cubic Y<sub>3</sub>Te<sub>4</sub> [I-43d, cubic], without spin polarization / r²SCAN / density: 6.31 g/cm³ / cohesive energy: 4.59 eV/atom / states at Fermi level: 0.727 per eV per atom
CaHgB4O8 [P-1] / HSE06 / formation energy: -2.34 eV per atom